Computed values

Calculations on HF/Si(100) at a coverage of 6.8 HF per nm², starting from the clean p(2×2) buckled-dimer surface (lateral cell area of 1.18 nm²) with r2SCAN+rVV10 (remark: a rebuilt layer, which a real surface needn't reach; from a provisional projection) yield a mean F-Si ICOHP for added F bonded to 1 Si of -8.62 eV and an ICOBI-derived mean bond order of F–Si bonds formed by added F having 1 Si in the first coordination shell of 0.68.
Calculations on β-phase Si3N4(0001) with 6.0 nm⁻² NH2 and 6.0 nm⁻² NH, with 2.0 nm⁻² NH2 exchanged for F (lateral cell area of 1.50 nm²) with r2SCAN+rVV10 (remark: from a provisional projection) yield a mean F-Si ICOHP for added F bonded to 1 Si of -8.54 eV and an ICOBI-derived mean bond order of F–Si bonds formed by added F having 1 Si in the first coordination shell of 0.62.
With r2SCAN+rVV10, we obtain for silanol-terminated α-cristobalite SiO2(101) (4.9 single silanols/nm²) with 4.9 OH/nm² replaced by F (lateral cell area of 1.63 nm²) (remark: from a provisional projection) a mean F-Si ICOHP for added F bonded to 1 Si of -9.21 eV and an ICOBI-derived mean bond order of F–Si bonds formed by added F having 1 Si in the first coordination shell of 0.69.